First-principles data

We ran HSE06 on r2SCAN geometries on an In atom (bonded to 6 O at 2.12 to 2.49 Å) in a-InGaZnO₄ obtained at a quenching rate of 3 K ps⁻¹ (defect-free, quenched sample 4) (remark: such values missed their lab check, which had only other elements; a learned potential made the glass; the sign means little, as η is near 1) and found that its indium-115 quadrupolar coupling C_Q is -150 MHz.

When atomic C adsorbed on Mo(321) precovered with 9.0 C per nm² (1.11 nm² cell) is calculated with rev-vdW-DF2 (remark: the surface itself rearranges; the layer rearranges into a higher form than its reference, and a lower one may exist; the search may have missed a lower arrangement of the layer; may include a further rebuilding of the surface), the d_min(C–Mo), adsorbate C to surface Mo is 2.04 Å.

We ran rev-vdW-DF2 on H2S adsorbed on bare W(110) (coverage 0.88 per nm², intact) (remark: the same calculation in r2SCAN+rVV10 missed its lab check; at best metastable, as a reacted form is lower in r2SCAN+rVV10) and found that its E_slab+ads − E_slab − E_ads,free is -1.21 eV.

We ran rev-vdW-DF2 on AlH₂(N(CH₃)₃)* on mixed Al/Co-terminated CoAl(110) (remark: this method missed its lab check) and found that its formation energy referenced to solid Al and gas-phase CH₄, NH₃ and H₂ is -0.25 eV.